Computed values

## Co2Cu3W3 (space group P-62m, #189), on the lattice of Ti3Co2Cu3
MS1 results
remark: doubtful: the average over energy may be far from the value at the Fermi level itself, and can even change the other way
electronic DOS in a window of about ±0.2 eV centered on the Fermi energy: 0.782 states/eV per atom

## Mn (space group Pm-3n)
OFR2 results
electronic DOS in a window of about ±0.2 eV centered on the Fermi energy: 1.772 states/eV per atom

## Nb3Pd (space group Pm-3n)
HSE06 results
electronic DOS in a window of about ±0.2 eV centered on the Fermi energy: 0.882 states/eV per atom
Hill-averaged shear modulus GH: 84.87 GPa
E_VRH: 223.5 GPa
stiffness matrix element C11: 386.1 GPa
stiffness matrix element C12: 111.5 GPa
stiffness matrix element C44: 60.86 GPa

## B2 CoGa (space group Pm-3m), +3.6% uniaxial strain along [001]
PBEsol results
electronic DOS in a window of about ±0.2 eV centered on the Fermi energy: 0.549 states/eV per atom
mean Fermi velocity ⟨vF⟩: 3.126 10⁵ m/s
elastic strain energy: 2.027 meV atom⁻¹
uniaxial stress (tension positive): 1.817 GPa

## Ca2Cu3Ga (space group R-3m)
r²SCAN+rVV10 results
electronic DOS in a window of about ±0.2 eV centered on the Fermi energy: 0.510 states/eV per atom

## InNi2 (space group Fd-3m, #227)
r²SCAN results
electronic DOS in a window of about ±0.2 eV centered on the Fermi energy: 1.185 states/eV per atom
E − E(P63/mmc): 1.96 meV atom⁻¹

## V5W2 (space group R-3m)
AM05 results
electronic DOS in a window of about ±0.2 eV centered on the Fermi energy: 1.236 states/eV per atom

## AlAs4B3 (space group R3m, #160), on the lattice of AlB3P4
r²SCAN results
electronic DOS in a window of about ±0.2 eV centered on the Fermi energy: 0.091 states/eV per atom

## AsAu3Ba2Sn4 (space group P-4m2, #115)
vdW-DF-cx results
electronic DOS in a window of about ±0.2 eV centered on the Fermi energy: 0.403 states/eV per atom

## AuBaSiZn2 (space group I4mm, #107)
r²SCAN+rVV10 results
electronic DOS in a window of about ±0.2 eV centered on the Fermi energy: 0.347 states/eV per atom

## AuGaNiPd3 (space group P-6m2, #187)
HSE06 results
electronic DOS in a window of about ±0.2 eV centered on the Fermi energy: 0.272 states/eV per atom

## Cr3Si-type NiV3
r²SCAN results
electronic DOS in a window of about ±0.2 eV centered on the Fermi energy: 1.365 states/eV per atom

## ErPdO2 (space group R-3m)
mBEEF results
remark: doubtful
electronic DOS in a window of about ±0.2 eV centered on the Fermi energy: 1.038 states/eV per atom
mean Fermi velocity ⟨vF⟩: 1.461 10⁵ m/s
spin polarization near the Fermi level: -85.35 %

## L12 Ni3Pt, +1% biaxial strain in the (111) plane
PBEsol results
electronic DOS in a window of about ±0.2 eV centered on the Fermi energy: 1.644 states/eV per atom
mean Fermi velocity ⟨vF⟩: 2.501 10⁵ m/s
spin polarization near the Fermi level: -62.76 %
maximum local spin moment: 0.691 μB
MAE per atom (> 0 for easy axis): 0.058 meV atom⁻¹
uniaxial magnetocrystalline anisotropy constant Ku (positive for easy axis): 0.782 MJ/m³

## AlB4N3As2 (space group R3m)
HSE06 results
electronic DOS in a window of about ±0.2 eV centered on the Fermi energy: 0.027 states/eV per atom

## MoTa7 (space group P4/mmm, #123), +1% biaxial strain in the (001) plane
r²SCAN results
electronic DOS in a window of about ±0.2 eV centered on the Fermi energy: 1.191 states/eV per atom
average in-plane stress (tensile positive): 2.289 GPa